Simulation summary

At the PBE level, tetragonal GaIn₃Te₄ (I422, no. 97) (+1.5% biaxial strain in the (001) plane) shows a (001) out-of-plane strain of -0.657 %.
According to PBE, half-Heusler TiCoSb (F-43m) (+2.4% biaxial strain in the (111) plane, other dimensions held) has a mean nearest-neighbor separation of 2.549 Å, a shortest Co–neighbor distance in the first coordination shell of 2.536 Å and a largest Co–ligand distance in the first coordination shell of 2.609 Å.